compound & symmetry & theory & calculated band-gap energy [eV] \\
\hline
Al4TeSe2S & P3m1, #156 & HSEsol & 1.30 \\